Q: What does r2SCAN meta-GGA give for orthorhombic ZrMo₂O₈?
A: The ΔHf is -2.53 eV per atom.

Task: estimate the r2SCAN meta-GGA result for tetragonal Nb₄Cu₃Hg₂ (I4/mmm).
Answer: ΔHf 0.20 eV per atom